Calculated properties

When tetragonal ordered Sr$_{0.5}$Ca$_{0.5}$Br$_2$ [No. 129] is calculated with r2SCAN+D3(BJ), the energy of formation is -2.32 eV/atom. We ran SevenNet-0+D3(BJ) (machine-learned potential) on orthorhombic ordered Al$_2$Sn$_{0.5}$Si$_{0.5}$O$_5$ [No. 38] and found that its energy of formation is -2.73 eV/atom. When rutile (titanium(IV) oxide) is calculated with DFT (PBE), the energy of formation is -3.01 eV/atom. When it is measured, the formation enthalpy is -945 kJ/mol (rutile, 298.15 K). We ran PET-MAD-S 1.6+D3(BJ) (machine-learned potential) on LiSbF2Br2 [Pmn21] and found that its energy of formation is -1.92 eV/atom. We ran DFT (PBEsol) on PdTiSi2 [Pmn21] and found that its energy of formation is -0.53 eV/atom. When V4SSeTe6 [P3m1] is calculated with PET-OMat-S (machine-learned potential) (remark: doubtful: it includes the strain energy of another functional's geometry), the energy of formation is -0.41 eV/atom. When orthorhombic ordered InOCl$_{0.5}$Br$_{0.5}$ [No. 25] is calculated with SevenNet-0+D3(BJ) (machine-learned potential), the energy of formation is -1.48 eV/atom. When W2AlN3 [P3m1] is calculated with PW91 (remark: doubtful: it includes the strain energy of another functional's geometry), the energy of formation is -0.69 eV/atom. When monoclinic Al$_2$Ga$_4$N$_3$PSb$_2$ [No. 6] is calculated with r2SCAN+SOC (remark: doubtful: it includes the strain energy of another functional's geometry), the energy of formation is -0.27 eV/atom. We ran DFT-LDA on ScAlN2 [R-3m] and found that its energy of formation is -2.17 eV/atom. When hexagonal Co$_3$GePd$_3$Si$_2$ [No. 174] is calculated with DFT (PBEsol), the energy of formation is -0.48 eV/atom. When monoclinic GaIn$_2$Sb$_3$ [No. 9] is calculated with PET-OMat-S+D3(BJ) (machine-learned potential), the energy of formation is -0.04 eV/atom.